Computed values

formula, symmetry, theory, remark, ΔHf [eV per atom]
BiCu4, No. 87, PBEsol+D3(BJ), doubtful: it includes the strain energy of another functional's geometry, 0.19
In3NaP2Te2, No. 115, DFT (r2SCAN), -, -0.53
TlCdAsSe, No. 160, DFT-PBEsol, -, -0.17
AlZnAsSe, No. 160, PBEsol+D3, -, -0.55
Y6Si3Te2S, C2/m, DFT-PBEsol, -, -1.21
SnZnLi2S3Se, No. 1, AM05, -, -0.89
HgCd2S2Te, P3m1, DFT (r2SCAN), -, -0.53
CoCuAg8, Cmmm, hybrid DFT (HSE06), not the ground state, 0.04
Sn2ZnO5, No. 63, DFT (LDA), doubtful: it includes the strain energy of another functional's geometry, -1.72
HgAg2O4, No. 88, r²SCAN+D3(BJ)-ATM, doubtful: it includes the strain energy of another functional's geometry, -0.19
SbGa4As5, No. 160, rev-vdW-DF2, doubtful: it includes the strain energy of another functional's geometry, -0.11
WMo2Ru5, Fmm2, hybrid DFT (HSE06), -, -0.04